We ran rev-vdW-DF2 on CrTaS2Se2 (P3m1) (+0.75% biaxial strain in the (0001) plane) and found that its strain normal to the (0001) plane is -0.352 %.

When TiWC2 (No. 187) is calculated with PBEsol (remark: doubtful: it includes the strain energy of another functional's geometry), the energy of formation is -0.36 eV per atom.

When Mg2PbSe3 (No. 164) is calculated with PBE (remark: without LO-TO splitting), the top optical phonon is 286 cm⁻¹.

We ran r2SCAN+rVV10 on t-selenium (+1% [0001] uniaxial strain) (remark: doubtful: it relaxed to a cell whose proportions differ from the given one's by over 8%) and found that its energy relative to the unstrained cell is 0.552 meV/atom and its uniaxial stress, positive in tension is 0.630 GPa.

When InSb (indium antimonide) (No. 71) is calculated with PBEsol, the density of states within about 0.2 eV of the Fermi level is 0.396 states/eV per atom and the mean Fermi velocity is 12.30 10⁵ m/s.

When TiHfPb2O6 (No. 107) (-1% isotropic strain within the (100) plane) is calculated with PET-OMAD-S+D3(BJ) (machine-learned potential), the volume is 12.7 Å³ per atom.

We ran PBE on MgPbSSe (No. 160) and found that its elastic Debye temperature is 165.1 K.

We ran LDA on GaAg2BSi2 (No. 187) and found that its calculated band gap is 0.00 eV.

When a 2D form of SnSb2Te4 (both in-plane lattice constants changed by +3%) is calculated with PBE, the calculated band gap is 0.43 eV.

We ran optB88-vdW on Al2Hf5C3 (No. 166) (remark: doubtful: it includes the strain energy of another functional's geometry) and found that its energy of formation is -0.90 eV per atom.

When BeNaSb (No. 194) (-2.4% (0001) biaxial strain, out-of-plane dimension fixed) is calculated with PBEsol (remark: without LO-TO splitting), the top optical phonon is 589 cm⁻¹.

We ran PET-OMat-S (machine-learned potential) on t-hafnia (-1% [001] uniaxial strain) and found that its energy relative to the unstrained cell is 0.910 meV/atom and its uniaxial stress, positive in tension is -2.691 GPa.